DFT results

- AlZnCu (No. 11): r²SCAN V_zz at the Cu nucleus 0.64 ×10²¹ V/m², η_Q(Cu) 0.32, absolute value of eQV_zz/h at the copper nucleus 3.39 MHz, Cu NQR frequency ν_NQR (highest line) 1.73 MHz, V_zz at the Zn nucleus 2.56 ×10²¹ V/m², η_Q(Zn) 0.46